DFT results

compound & symmetry & theory & result \\
\hline
Li$_{2}$MnHfO$_{4}$ & I-4m2, tetragonal & r²SCAN+U shifted to the HSE06 gap & refractive index at 589 nm (across c) 1.96; refractive index at 589 nm (along c) 1.99 \\
C$_{12}$H$_{11}$IN$_{2}$O & P-1, triclinic & r²SCAN+rVV10 shifted to the HSE06 gap & refractive index at 589 nm (at 48° from b) 1.71; refractive index at 589 nm (at 34° from a) 1.88; refractive index at 589 nm (at 23° from c) 2.01 \\